Simulation summary

formula  space group  method  result
C2 Hf4 Sn1 Te1  No. 187  r²SCAN  ε$_2$^inter(0.5 eV) 30; ε$_2$^inter(0.75 eV) 36; ε$_2$^inter(1 eV) 33; ε$_2$^inter(1.25 eV) 26; ε$_2$^inter(1.5 eV) 19; ε$_2$^inter(2 eV) 12
Ir2 La3 Sn4  No. 12  r²SCAN  ε$_2$^inter(3 eV) 13; ε$_2$^inter(5 eV) 9.3
Al1 La6 Zn2  No. 71  r²SCAN  ε$_2$^inter(3 eV) 7.8; ε$_2$^inter(5 eV) 4.6
Nb2 Pd1 Ta2  No. 139  r²SCAN  ε$_2$^inter(3 eV) 16; ε$_2$^inter(5 eV) 15
Ba2 Rh3  No. 164  r2SCAN+rVV10  ε$_2$^inter(3 eV) 9.2; ε$_2$^inter(5 eV) 4.2
YMgRu  P21/c  r²SCAN  ε$_2$^inter(0.5 eV) 63; ε$_2$^inter(0.75 eV) 38; ε$_2$^inter(1 eV) 35; ε$_2$^inter(1.25 eV) 29; ε$_2$^inter(1.5 eV) 28; ε$_2$^inter(2 eV) 23
As1 C2 Ti4  No. 63  r²SCAN  ε$_2$^inter(3 eV) 16; ε$_2$^inter(5 eV) 10
Ag2 Cl5 I2  No. 12  r2SCAN+rVV10  ε$_2$^inter(0.5 eV) 0.00; ε$_2$^inter(0.75 eV) 0.65; ε$_2$^inter(1 eV) 2.4; ε$_2$^inter(1.25 eV) 1.4; ε$_2$^inter(1.5 eV) 1.5; ε$_2$^inter(2 eV) 3.2
La2CuGeN  P21/m  r²SCAN  ε$_2$^inter(0.5 eV) 14; ε$_2$^inter(0.75 eV) 14; ε$_2$^inter(1 eV) 17; ε$_2$^inter(1.25 eV) 14; ε$_2$^inter(1.5 eV) 11; ε$_2$^inter(2 eV) 10
Cu1 La1 P2 Rh1  No. 119  r²SCAN  ε$_2$^inter(3 eV) 11; ε$_2$^inter(5 eV) 9.3
Ag2 Ga1 Sr1  No. 194  r²SCAN  ε$_2$^inter(3 eV) 3.2; ε$_2$^inter(5 eV) 3.5
HfZr2Sn  P4/mmm  r²SCAN  ε$_2$^inter(3 eV) 16; ε$_2$^inter(5 eV) 9.7